compound	symmetry	case	functional	result	measured
MgO	P42/mnm	-	GW (G0W0 from PBEsol)	calculated smallest direct gap 5.673 eV	MgO (rock-salt, Fm-3m): band gap 7.8 eV (approximate)
NiPtGeSi	Pmn21	ε_biax = +1.6% in the (100) plane	DFT (PBE)	volume 14.9 Å³/atom	-
Ti2Pt2GeSi3	Pm	fixed Pt2Ni2GeSi3 cell	DFT (PBEsol)	density of states within about 0.2 eV of the Fermi level 0.526 states/eV per atom	-
ZrTe2	-	nanosheet	r2SCAN meta-GGA	density of states within about 0.2 eV of the Fermi level 0.171 states/eV per atom	-